We ran PBEsol on Be on In's site next to a vacancy of In in bixbyite In2O3 (space group Ia-3) (in the lowest form on its migration path) (remark: the pair may not be bound; a rival form or path lies close; not checked against measurements) and found that its relaxation volume (charge -4, Fermi level at the valence band top) is 4.0 Å³ and its relaxation volume (charge -4, Fermi level at the conduction band bottom) is -17.2 Å³.